At the RPBE//rev-vdW-DF2 level, the reaction Sc(MeCp)3* → Sc(MeCp)2* + (MeCp)* on Al/Sc-terminated Al3Sc(111) precovered with 6.9 H per nm² (2.03 nm² cell) (remark: the barrier may be too high, as the path starts above the reactants' lowest state; the surface itself rearranges; the search may have missed a lower arrangement of the layer; no saddle was found on the path; the clean surface's value is doubtful) shows an energy of the proposed path's top less that on the clean surface, both relative to the gas of -0.37 eV. At the r2SCAN+rVV10//rev-vdW-DF2 level, the reaction AlH3(N(CH3)3)* → AlH3* + N(CH3)3* on Al/Ir-terminated IrAl(110) precovered with 9.8 F per nm² (1.02 nm² cell) (remark: the same calculation in rev-vdW-DF2 missed its lab check on clean surfaces' barriers; the layer has a lower arrangement that the search missed; the surface itself rearranges; counts from the reactant's rearranged layer; the search may have missed a lower arrangement of the layer; may include a further rebuilding of the surface; no saddle was found on the path; the clean surface's value is doubtful) shows an energy of the proposed path's top less that on the clean surface, both relative to the gas of -1.27 eV. According to RPBE//rev-vdW-DF2, the surface reaction CO(ads) → C(ads) + O(ads) on Mo(321) with CO preadsorbed at a coverage of 9.0 nm⁻² (1.11 nm² cell) (remark: the layer has a lower arrangement that the search missed; the surface itself rearranges; counts from the reactant's rearranged layer; the search may have missed a lower arrangement of the layer; no saddle was found on the path) has an energy of the proposed path's top less that on the clean surface, both relative to the gas of 0.28 eV. At the RPBE//rev-vdW-DF2 level, the reaction Ir(CH₂CHCH₂)* → Ir* + CH₂CHCH₂* on Si-terminated IrSi(011) (axes b < a < c) precovered with 15.3 Si per nm² (1.57 nm² cell) (remark: the surface itself rearranges; the layer is metastable; the clean surface was searched harder than the layer; no saddle was found on the path; the top lies below the separated reactants or products) shows an energy of the proposed path's top less that on the clean surface, both relative to the gas of -2.95 eV.